Task: estimate the r²SCAN+rVV10 result for (0001)-oriented wurtzite-type Ga0.67Sc0.33N between W-terminated WN(0001) electrodes at zero bias (8 cation planes thick, ordered alloy with zigzag chains of the rarer cation, NiAs-type WN strained to fit the film, single domain, at the interface that the polarization points toward) (remark: not checked against measurements; an interface reacted; the film reconstructed here).
Answer: 2D density of N(film)···W(electrode) close contacts 31.7 per nm², d_min(N_film–W_electrode) 2.03 Å, mean separation of film N and electrode W atoms in contact across the interface 2.05 Å, 2D density of Ga(film)···W(electrode) close contacts 14.1 per nm², d_min(Ga_film–W_electrode) 2.60 Å and mean separation of film Ga and electrode W atoms in contact across the interface 2.86 Å